Calculated properties

When CaTlSBr [R3m] is calculated with r²SCAN+rVV10, the average electron effective mass is 1.20 m_e.
We ran r2SCAN meta-GGA on Ir2MnLa2 [Immm] (remark: metallic, and in good metals electrons carry most of the heat) and found that its K/G is 4.23, its longitudinal sound velocity vL is 3.47 km s⁻¹, its vt is 1.47 km s⁻¹, its Debye-averaged speed of sound is 1.66 km s⁻¹, its Debye temperature TD is 176 K and its minimum lattice thermal conductivity κ_min is 0.45 W/mK.